Simulation summary

MgZn3Cd2O6 (Cm, no. 8)
functional: DFT-PBE
mixing enthalpy with respect to Cm MgZn5O6 and Cm MgCd5O6: 9.406 meV atom⁻¹

MgZn2Cd3O6 (Cm)
functional: DFT-r2SCAN
remark: doubtful: it includes the strain energy of another functional's geometry
mixing enthalpy with respect to Cm MgZn5O6 and Cm MgCd5O6: 15.00 meV atom⁻¹